{"compound": "cubic Nd-Th compound Nd7Th", "space_group": "Fm-3m, #225", "method": "isotropic Eliashberg theory in r²SCAN", "superconducting temperature by isotropic Eliashberg theory [K]": 6.2}